Crystal; Symmetry; Case; Theory; Formation enthalpy [eV]
ferroelectric lithium tantalate; R3c; v_Ta[0], 40 atoms per supercell, pure elements as reference; PBE; 18.14
TaMo₃S₄Se₄; P3m1; Mo_Se[0] (site 2 of 4), 36 atoms per supercell, pure elements as reference; rev-vdW-DF2; 4.28